Simulation summary

| Crystal | Symmetry | Case | Method | Mean-field Néel temperature T_N from energy mapping [K] |
|---|---|---|---|---|
| CsMoCl4 | P4/mmm | transition: Néel | r2SCAN+U+rVV10 fit to orders, mean field | 319 |